DFT results

r²SCAN-D4//ωB97X-D3(BJ) run on the gas-phase dissociation PH(iPr) → PH + iPr (remark: not checked against measurements) finished: bond dissociation energy at 0 K = 2.45 eV
CCSD(T)//ωB97X-D3(BJ) run on the gas-phase dissociation ZrMeF2 → ZrF2 + CH3 (remark: not checked against measurements; a ground state's spin is unsure) finished: bond dissociation energy at 0 K = 3.22 eV
ωB97M-V//ωB97X-D3(BJ) run on homolytic cleavage of the Au–Cl bond in gaseous AuCl (remark: not checked against measurements) finished: bond dissociation energy at 0 K = 2.96 eV
B2GP-PLYP-D3(BJ)//ωB97X-D3(BJ) run on the gas-phase dissociation InFCl2 → InFCl + Cl (remark: not checked against measurements) finished: bond dissociation energy at 0 K = 3.57 eV
PBE0-D3(BJ)//ωB97X-D3(BJ) run on vapor-phase elimination of atomic Cl from TiCl3(NH2) to give TiCl2(NH2) (remark: not checked against measurements) finished: bond dissociation energy at 0 K = 3.95 eV
PBE0-D3(BJ)//ωB97X-D3(BJ) run on the gas-phase dissociation GaCl2(NMe2) → GaCl2 + NMe2 (remark: not checked against measurements) finished: bond dissociation energy at 0 K = 3.00 eV
ωB97M-V//ωB97X-D3(BJ) run on vapor-phase elimination of atomic Br from SiHClBrI to give SiHClI (remark: not checked against measurements) finished: bond dissociation energy at 0 K = 3.84 eV
B2GP-PLYP-D3(BJ)//ωB97X-D3(BJ) run on vapor-phase elimination of atomic Br from CdBr2 to give CdBr (remark: not checked against measurements) finished: bond dissociation energy at 0 K = 3.36 eV
CCSD(T)//ωB97X-D3(BJ) run on the gas-phase dissociation CF3NF2 → CF3 + NF2, parent molecule: pentafluoromethylamine (remark: not checked against measurements) finished: bond dissociation energy at 0 K = 2.74 eV
PBE0-D3(BJ)//ωB97X-D3(BJ) run on the gas-phase dissociation Se(SiH3)2 → Se(SiH3) + SiH3 (remark: not checked against measurements) finished: bond dissociation energy at 0 K = 3.21 eV
PBE0-D3(BJ)//ωB97X-D3(BJ) run on gas-phase dissociation SiF3(NEtMe) → SiF2(NEtMe) + F (remark: not checked against measurements) finished: bond dissociation energy at 0 K = 6.71 eV
PBE0-D3(BJ)//ωB97X-D3(BJ) run on bond scission in a free Mo(CO)3(PF3) molecule to form Mo(CO)3 and PF3 (remark: not checked against measurements) finished: bond dissociation energy at 0 K = 1.50 eV
B2GP-PLYP-D3(BJ)//ωB97X-D3(BJ) run on gas-phase dissociation TiCl2(OMe)2 → TiCl(OMe)2 + Cl (remark: not checked against measurements) finished: bond dissociation energy at 0 K = 4.26 eV
ωB97M-V//ωB97X-D3(BJ) run on vapor-phase elimination of atomic Cl from SnFCl2 to give SnFCl (remark: not checked against measurements) finished: bond dissociation energy at 0 K = 1.72 eV
PBE0-D3(BJ)//ωB97X-D3(BJ) run on gas-phase dissociation CH2NMe2 → NMe2 + CH2, parent molecule: dimethylaminomethyl radical (remark: not checked against measurements) finished: bond dissociation energy at 0 K = 4.07 eV
ωB97M-V//ωB97X-D3(BJ) run on gas-phase dissociation TiCl4(NMe3) → TiCl4 + NMe3 (remark: not checked against measurements) finished: bond dissociation energy at 0 K = 0.73 eV